{"compound": "β-silicon nitride", "system": "antisite N on the Si sublattice (NSi), μ_tot(q = +1) = 0 μB, μ_tot(q = 0) = 1 μB", "method": "HISS", "remark": "a lower electronic state was found; the carrier changes its orbital on the way; such barriers missed their lab check, and real ones can be far lower", "Eb,p (classical, CC diagram, q = 0 before capture) [eV]": 0.02}
{"compound": "baddeleyite-type hafnium oxide", "system": "Li at an interstitial site (Liᵢ), μ_tot(q = +1) = 0 μB, μ_tot(q = 0) = 1 μB", "method": "HISS", "remark": "one charge is never the lowest (negative U); from an extrapolated curve; such barriers missed their lab check, and real ones can be far lower", "classical barrier for electron capture at charge state +1 (configuration-coordinate diagram) [eV]": 0.09, "Marcus barrier for conduction-band electron capture by the +1 charge state [eV]": 0.10}
{"compound": "monoclinic ZrO2", "space_group": "P21/c", "system": "S on O's site, on the O site with 3 Zr neighbours at a mean 2.09 Å, net spin 0 μB at charge +4 and 1 μB at charge +3", "method": "DFT (r2SCAN)", "remark": "it has rearranged away from the named sites; one charge is never the lowest (negative U); one vibration describes it poorly; the host also self-traps holes; such barriers missed their lab check, and real ones can be far lower", "Eb,p (classical, CC diagram, q = +3 before capture) [eV]": 0.20, "hole capture barrier from Marcus theory (initial charge state +3) [eV]": 0.05}
{"compound": "zinc-blende SiGe", "space_group": "F-43m", "system": "Tc on Si's site, an ordered alloy, net spin 1 μB at charge 0 and 0 μB at charge -1", "method": "HISS", "remark": "from an extrapolated curve; such barriers missed their lab check, and real ones can be far lower", "Eb,p (classical, CC diagram, q = -1 before capture) [eV]": 2.06}
{"compound": "wurtzite ZnO", "space_group": "P63mc", "system": "N on O's site, net spin 1 μB at charge 0 and 0 μB at charge -1", "method": "hybrid DFT (HSE06)", "remark": "this level is far from its measurements; from an extrapolated curve; such barriers missed their lab check, and real ones can be far lower", "Eb,p (classical, CC diagram, q = -1 before capture) [eV]": 0.22}
{"compound": "4H-SiC", "space_group": "P63mc", "system": "O on C's site, on the quasi-cubic site of C, net spin 1 μB at charge +1 and 0 μB at charge 0, in a metastable form at charge +1", "method": "hybrid DFT (HSE06)", "remark": "such barriers missed their lab check, and real ones can be far lower", "Eb,p (classical, CC diagram, q = 0 before capture) [eV]": 0.18}
{"compound": "IGZO", "space_group": "P2/m, no. 10", "system": "vacancy-Hf pair (VO–HfIn), cation-ordered, In site with 6 O neighbours (mean 2.19 Å) and O site with 3 In + 1 Zn neighbours (mean 2.12 Å), moment 1 μB in charge state +2 and 0 μB in charge state +1, metastable configuration at charge +2", "method": "DFT (r2SCAN)", "remark": "one charge is never the lowest (negative U); the pair isn't bound at some charges; one vibration describes it poorly; such barriers missed their lab check, and real ones can be far lower", "classical barrier for electron capture at charge state +2 (configuration-coordinate diagram) [eV]": 0.05}
{"compound": "β-Ga2O3", "space_group": "C2/m", "system": "vacancy of O, on the O site with 3 Ga neighbours at a mean 1.87 Å, net spin 1 μB at charge +1 and 0 μB at charge 0, in a metastable form at charge +1", "method": "DFT (r2SCAN)", "remark": "one charge is never the lowest (negative U); such barriers missed their lab check, and real ones can be far lower", "classical barrier for electron capture at charge state +1 (configuration-coordinate diagram) [eV]": 0.08, "Marcus barrier for conduction-band electron capture by the +1 charge state [eV]": 0.10}